Simulation summary

At the PET-OMat-S (machine-learned potential) level, ordered Cs2MgSn0.5Si0.5 (space group Amm2) shows a shear modulus (Hill average) of 4.38 GPa, a Young's modulus (Hill average) of 11.55 GPa, a highest zone-centre vibration of the computed cell of 332.1 cm⁻¹, an energy of mixing from Cs2MgSi and Cs2MgSn in the Cmcm structure of 2.125 meV/atom, a Poisson's ratio (Hill average) of 0.318 and a longitudinal speed of sound in a polycrystal of 2.233 km/s.
At the PET-OMat-S (machine-learned potential) level, InAl3Ga2PAs5 (space group Cm) shows a shear modulus (Hill average) of 37.44 GPa, a Young's modulus (Hill average) of 93.71 GPa, a highest zone-centre vibration of the computed cell of 397.5 cm⁻¹, an energy of mixing from InAl5PAs5 and InGa5PAs5 in the Cm structure of 1.196 meV/atom, a Poisson's ratio (Hill average) of 0.251 and a Vickers hardness (empirical estimate) of 5.654 GPa.
At the r2SCAN level, ordered In0.5Ga1.5NAs (space group R3m) shows a shear modulus (Hill average) of 44.40 GPa, a Young's modulus (Hill average) of 114.5 GPa, an elastic constant C11 of 143.6 GPa, an elastic constant C12 of 57.74 GPa, an elastic constant C13 of 51.38 GPa and an elastic constant C33 of 219.6 GPa.
According to HSE06, NaLi2Nb3Rh3In3 (space group Imm2) has a shear modulus (Hill average) of 68.15 GPa, a Young's modulus (Hill average) of 177.1 GPa, an energy of mixing from LiNbRhIn and NaNbRhIn in the F-43m structure of 5.992 meV/atom, a Poisson's ratio (Hill average) of 0.300, a longitudinal speed of sound in a polycrystal of 5.327 km/s and a transverse speed of sound in a polycrystal of 2.849 km/s.
At the EAM (force field) level, Co8NiPt2 (space group Cm) shows a shear modulus (Hill average) of 56.65 GPa, a Young's modulus (Hill average) of 154.4 GPa, a highest zone-centre vibration of the computed cell of 290.3 cm⁻¹, an energy of mixing from Co8Ni3 and Co8Pt3 in the C2/m structure of -4.844 meV/atom, a Poisson's ratio (Hill average) of 0.363 and a longitudinal speed of sound in a polycrystal of 4.690 km/s.
According to MACE-MPA-0 (machine-learned potential), La6PSb5 (space group C2/m) has a shear modulus (Hill average) of 31.67 GPa, a Young's modulus (Hill average) of 78.78 GPa, a Poisson's ratio (Hill average) of 0.244, a longitudinal speed of sound in a polycrystal of 3.945 km/s, a transverse speed of sound in a polycrystal of 2.296 km/s and an elastic Debye temperature of 234.2 K.
According to r2SCAN, ordered Ba0.5Sr0.5MnF6 (space group R-3m) has a shear modulus (Hill average) of 28.00 GPa, a Young's modulus (Hill average) of 73.09 GPa, an elastic constant C11 of 97.59 GPa, an elastic constant C12 of 47.21 GPa, an elastic constant C13 of 34.46 GPa and an elastic constant C33 of 138.0 GPa.
According to MACE-MPA-0 (machine-learned potential), CaMgCu (space group Pbcm) has a shear modulus (Hill average) of 18.23 GPa, a Young's modulus (Hill average) of 46.60 GPa, a Poisson's ratio (Hill average) of 0.278, a longitudinal speed of sound in a polycrystal of 4.438 km/s, a transverse speed of sound in a polycrystal of 2.461 km/s and an elastic Debye temperature of 284.8 K.
According to MACE-MPA-0 (machine-learned potential), MoNi8 (space group I4/mmm) has a shear modulus (Hill average) of 93.78 GPa, a Young's modulus (Hill average) of 245.0 GPa, an elastic constant C11 of 349.1 GPa, an elastic constant C12 of 93.85 GPa, an elastic constant C13 of 175.2 GPa and an elastic constant C33 of 314.1 GPa.
According to r2SCAN, MgHg2SSe2 (space group P1) has a shear modulus (Hill average) of 15.29 GPa, a Young's modulus (Hill average) of 41.79 GPa, a Poisson's ratio (Hill average) of 0.367, a longitudinal speed of sound in a polycrystal of 3.403 km/s, a transverse speed of sound in a polycrystal of 1.561 km/s and an elastic Debye temperature of 174.2 K.
According to SevenNet-l3i5 (machine-learned potential), MgZnGe3O8 (space group Cm) has a shear modulus (Hill average) of 55.33 GPa, a Young's modulus (Hill average) of 146.6 GPa and a Poisson's ratio (Hill average) of 0.325.
According to SevenNet-l3i5 (machine-learned potential), Sc5Co4Cu (space group P4/mmm) has a shear modulus (Hill average) of 29.22 GPa, a Young's modulus (Hill average) of 80.78 GPa, an elastic constant C11 of 172.9 GPa, an elastic constant C12 of 84.80 GPa, an elastic constant C13 of 89.29 GPa and an elastic constant C33 of 156.8 GPa.
According to PBEsol, Na2NiPbO4 (space group P2/m) has a shear modulus (Hill average) of 57.58 GPa, a Young's modulus (Hill average) of 144.5 GPa, a largest spin moment on one atom of 1.548 μB and a Poisson's ratio (Hill average) of 0.255.
At the PBEsol level, ordered Cd0.2Hg0.8Te (space group Imm2) shows a shear modulus (Hill average) of 14.15 GPa, a Young's modulus (Hill average) of 38.16 GPa, a Poisson's ratio (Hill average) of 0.348, a longitudinal speed of sound in a polycrystal of 2.848 km/s, a transverse speed of sound in a polycrystal of 1.375 km/s and an elastic Debye temperature of 141.4 K. In the lab, Cd0.2Hg0.8Te (alloy, F-43m) shows a Young's modulus of 48.1 GPa (single crystal, (111) face, Bridgman-grown).
At the MEAM (force field) level, CoPt4 (space group R-3m) shows a shear modulus (Hill average) of 72.68 GPa, a Young's modulus (Hill average) of 200.2 GPa, an elastic constant C11 of 384.2 GPa, an elastic constant C12 of 223.5 GPa, an elastic constant C13 of 215.4 GPa and an elastic constant C33 of 375.5 GPa.
According to MACE-MPA-0 (machine-learned potential), Ta2WSi2 (space group P4/mbm) has a shear modulus (Hill average) of 134.9 GPa, a Young's modulus (Hill average) of 352.4 GPa, an elastic constant C11 of 469.2 GPa, an elastic constant C12 of 225.5 GPa, an elastic constant C13 of 233.3 GPa and an elastic constant C33 of 402.8 GPa.